Computed values

Calculations on RuO4 adsorbed on a-SiO2 (4.1 Si-CH3/nm²) (1.45 nm² cell, gas at 10 Pa) with transition-state theory on optB88-vdW//r2SCAN+rVV10 (remark: not checked against measurements; a lower, reacted state exists; one patch of a glass that a learned potential made; the slab may have a lower form) yield a base-10 logarithm of the equilibrium fractional coverage of the intact adsorbate at 250 °C, without reactions of -5.8.